Q: What does a mean-field microkinetic model on r²SCAN+rVV10//rev-vdW-DF2 (worse than guessing on published processes) give for thermal ALD of TiSi2 on Si/Ti-terminated C54-TiSi2(131) (axes a < b < c) from Ti(N(CH3)2)3Cp, then Si2Cl6, then H2 (doses: 10 Pa for 2 s then 100 Pa for 10 s then 100 Pa for 10 s, with 5 s purges) (remark: this model missed its lab check; the precursor already loosens a ligand as it lands; the model has no sink for the precursor's carbon, so any that stays limits growth; saturation is unsure, as dense layers rebuild the surface; no growth of TiSi2, with solid TiN favoured; that may be false, as this functional puts deposition too far uphill; not yet steady)?
A: The net growth per cycle (GPC) of Si at 300 °C is 0.012 atoms/nm² and the net growth per cycle (GPC) of Ti at 300 °C is 0.011 atoms/nm².

Q: What does a mean-field microkinetic model on RPBE//rev-vdW-DF2 (worse than guessing on published processes) give for thermal ALD of Ti5Si3 on Si/Ti-terminated Ti5Si3(0001) from TiF4, then SiH2I2 (doses: 10 Pa for 2 s then 100 Pa for 10 s, with 5 s purges) (remark: this model missed its lab check; some by-products' volatility is assumed; no growth of Ti5Si3; that may be false, as this functional puts deposition too far uphill)?
A: The net growth per cycle (GPC) of Si at 100 °C is 0.00 atoms/nm² and the net growth per cycle (GPC) of Ti at 100 °C is 0.00 atoms/nm².